Calculated properties

Sc2P3N7 [P-421m], at 600 K by r²SCAN => κ$_{L}$ 4.7 W m⁻¹ K⁻¹, lattice thermal conductivity κ$_{pure}$ of isotopically pure material 4.7 W m⁻¹ K⁻¹, lattice thermal conductivity κ$_{L}$ for 100 nm grains 3.7 W m⁻¹ K⁻¹, phonon thermal diffusivity 1.4 mm²/s, heat capacity at constant volume (C$_{v}$) 3.34 MJ/(m³ K), heat-capacity-weighted anharmonic linewidth-to-frequency ratio in percent 3.0
Zn$_{2}$SiO$_{4}$ [R$\bar{3}$] by r²SCAN => upper limit of the phonon spectrum 1005 cm⁻¹, highest Γ-point LO phonon wavenumber 1005 cm⁻¹, centroid of the phonon DOS 425 cm⁻¹, θ$_{D}$ (from mean phonon frequency) 814 K, maximum phonon gap 237 cm⁻¹, zero-point energy 79.0 meV per atom [expt.: Debye temperature 815 K (willemite, 298 K, calorimetric, effective value from heat capacity at room temperature)]
K$_{3}$SbSe$_{3}$ [P2$_{1}$3] by r2SCAN+rVV10 => average on-site harmonic force constant for potassium 31 N/m, average on-site harmonic force constant for antimony 152 N/m, average on-site harmonic force constant for selenium 75 N/m
YBi3V4O16 [C222], electrons by r2SCAN+SOC => absolute Seebeck coefficient S(T = 300 K) at doping level N = 1e+18 cm⁻³ -685 uV/K, absolute Seebeck coefficient S(T = 300 K) at doping level N = 1e+19 cm⁻³ -486 uV/K, absolute Seebeck coefficient S(T = 300 K) at doping level N = 1e+20 cm⁻³ -288 uV/K, absolute Seebeck coefficient S(T = 300 K) at doping level N = 1e+21 cm⁻³ -92 uV/K
BaPt [P6$_{3}$/mmc] by PBEsol+SOC => high-energy cut-off of the phonon spectrum 19 meV
Ge$_{3}$Sb$_{4}$O$_{12}$ [I$\bar{4}$3d] by r²SCAN => second-order elastic constant C$_{11}$ 81.2 GPa, second-order elastic constant C$_{12}$ 13.8 GPa, second-order elastic constant C$_{44}$ 40.0 GPa
Cu$_{2}$SO$_{4}$ [Fddd] by r2SCAN+rVV10 => axial strain ε$_{a}$ (%) at a volume strain of 1% 0.67, relative change in lattice constant b (%) for a volume expansion of 1% -0.09, percent expansion of the c axis for 1% volume expansion 0.42
CaIn$_{2}$O$_{4}$ [Cmcm], temp. 600 K by r²SCAN => percentage ratio of third-order to harmonic forces under classical thermal sampling 23, percentage of the inverse lifetime of heat-carrying phonons due to four-phonon collisions 21, coherence contribution to lattice thermal conductivity in percent 18